Calculated properties

LiSr4Ta2NbO12 [I4/mmm, tetragonal] by SCAN (remark: doubtful: it includes the strain energy of another functional's geometry) => energy of mixing from LiSr4Ta3O12 and LiSr4Nb3O12 in the Im-3m structure -0.493 meV/atom